r²SCAN+rVV10 predicts that the etch step (*Ge)GeF3 + H2O(g) → *GeH + GeF3(OH)(g) (H2O breaking the last Ge-Ge back bond; once the site has reacted with 2 HF) on Ge(110):H (1 H per top Ge) (1.36 nm² cell) (remark: may include the relief of strain in an etched pit; other bonds change too) has an outward surface dipole change per cell from before to after the step, with any gas-phase product removed of 0.38 e Å.
r²SCAN+rVV10 predicts that the etch step (*Si)3Si(OH) + HBr(g) → (*Si)2SiBr(OH) + *SiH (HBr breaking the Si-Si back bond) on OH-terminated Si(111) (one OH per top-layer Si) (1.15 nm² cell) has an outward surface dipole change per cell from before to after the step, with any gas-phase product removed of -0.21 e Å.